Calculated properties

Calculations on C₂H₂/NiSi(010), clean surface, Pnma setting (b shortest) (coverage 0.89 per nm², intact) with rev-vdW-DF2 (remark: the thin slab distorts; the surface is metastable, as it has a lower form) yield a minimum C-Si distance between adsorbate C and surface Si of 1.88 Å.
With rev-vdW-DF2, we obtain for CH₃C(CH)OH adsorbed on the Co/Si-terminated CoSi₂(110) surface a nearest surface Si distance from adsorbate C of 1.87 Å, a nearest surface Co distance from adsorbate C of 2.15 Å, an intra-adsorbate C–H bond length of 1.10 Å, a r_max(C–C), adsorbate-internal bonds of 1.49 Å, an intra-adsorbate C–O bond length of 1.33 Å and an intra-adsorbate O–H bond length of 0.99 Å.
Calculations on CH₂CCH on the Si/Ti-terminated C54 TiSi₂(131) surface (a < b < c setting) with rev-vdW-DF2 yield a nearest surface Si distance from adsorbate C of 1.88 Å, a nearest surface Ti distance from adsorbate C of 2.16 Å, a longest C–H bond in the adsorbed species of 1.13 Å and a r_max(C–C), adsorbate-internal bonds of 1.47 Å.
With rev-vdW-DF2, we obtain for SiCl₂CH₂CHCH₂* on Si-terminated NiSi₂(111) a nearest surface Si distance from adsorbate C of 1.95 Å, a minimum Si(ads)-Si(surf) bond distance of 2.34 Å, a r_max(C–C), adsorbate-internal bonds of 1.57 Å, an intra-adsorbate C–Si bond length of 1.89 Å and a longest Si–Cl bond in the adsorbed species of 2.09 Å.
Calculations on CH₂N adsorbate on the silicon-terminated (112) face of tetragonal-phase MoSi₂ with rev-vdW-DF2 yield a nearest surface Si distance from adsorbate C of 1.99 Å, a nearest surface Si distance from adsorbate N of 1.76 Å, an intra-adsorbate C–H bond length of 1.10 Å and an intra-adsorbate C–N bond length of 1.46 Å.
With rev-vdW-DF2, we obtain for adsorbed CHNH₂ on the Si-terminated (011) facet of IrSi (axes chosen so that b < a < c) a nearest surface Si distance from adsorbate C of 1.89 Å, a nearest surface Ir distance from adsorbate C of 2.17 Å, a nearest surface Si distance from adsorbate N of 1.99 Å, an intra-adsorbate C–H bond length of 1.10 Å, an intra-adsorbate C–N bond length of 1.52 Å and an intra-adsorbate N–H bond length of 1.03 Å.
Calculations on the CCCHCC adsorbate on a Sc/Si-terminated ScSi(010) slab (bulk axes c < a < b) with rev-vdW-DF2 yield a nearest surface Si distance from adsorbate C of 1.95 Å, a nearest surface Sc distance from adsorbate C of 2.18 Å, a r_max(C–C), adsorbate-internal bonds of 1.41 Å and an intra-adsorbate C–H bond length of 1.10 Å.
With rev-vdW-DF2, we obtain for cyclo[CH₂CHCHCHCHCH]* on Si-terminated tetragonal WSi₂(112) a nearest surface Si distance from adsorbate C of 1.96 Å and a r_max(C–C), adsorbate-internal bonds of 1.54 Å.